Simulation summary

| Compound | Symmetry | System | Functional | Remark | Result |
|---|---|---|---|---|---|
| trigonal Y3As2Bi(10-10) surface | P-3m1, trigonal | 10.7 Å film | PBEsol | - | mean density of states in a window of roughly ±0.2 eV centred on EF 0.335 states/eV per atom |
| niobium selenide Nb3Se2 | - | neutral V_Nb (10-fold site) in a sheet, 45-atom cell, Nb-rich | SevenNet-l3i5 (machine-learned potential) | - | formation enthalpy 2.37 eV |
| Ga3AlP3Sb | Pmm2 | neutral P-on-Sb antisite, 32-atom cell | r2SCAN | - | mean radial displacement of the defect's first coordination shell (positive outward) -0.184 Å; max. displacement of host atoms 0.192 Å |
| IrPt3 | P4/nmm | (100) surface, 6.9 Å film | HSEsol | doubtful: it includes the strain energy of another functional's geometry | E_surf 2.54 J/m^2 |
| tetragonal BaMn2As2O | P4/mmm, tetragonal | - | PBEsol+DMFT | - | largest local d moment surviving at long times in the paramagnet 3.673 μ_B; maximum equal-time d-shell moment 3.835 μ_B |
| monoclinic hafnium niobium tantalum carbide HfNbTa6C4 | Cm, monoclinic | - | r2SCAN | - | mean density of states in a window of roughly ±0.4 eV centred on EF 0.355 states/eV per atom; energy relative to the composition-weighted average of NbTa3C2 and HfTa3C2 in their C2/m forms -8.642 meV per atom |
| tetragonal hafnium niobium nitride HfNb4N5(100) surface | I4/m, tetragonal | 7.0 Å film | r2SCAN | - | theoretical band gap 0.00 eV |
| monoclinic ordered Sr1.75Ca0.25Sb0.5As0.5 | C2, monoclinic | middle pair | rev-vdW-DF2 | - | mean density of states in a window of roughly ±0.4 eV centred on EF 0.503 states/eV per atom |